Simulation summary

[r2SCAN] GaFe3Mn2 (space group P-3m1): net spin moment = 0.00 μ_B/atom
[r2SCAN] BeRu2O (space group P3m1): cell volume per atom = 10.4 Å³ per atom
[r2SCAN] AlInSr2O5 (space group Pnma): calculated band gap Eg = 3.12 eV
[r2SCAN] PdIn2SiSe6 (space group P31): cell volume per atom = 27.4 Å³ per atom